First-principles data

Ni at the coincidence interface of Rh(111) with TiN(001), one solute atom per 1.00 nm², matched at 16:11 surface cells, rotated by 4.3°, TiN strained by 2.4% and -0.8% by DFT (r2SCAN) (remark: not checked against measurements; an idealized interface, with no sites tried inside the TiN; the host has moments that may be an artifact) -> solute free-surface segregation energy, TiN fracture surface vs bulk Rh substitutional site (negative if favourable) 1.95 eV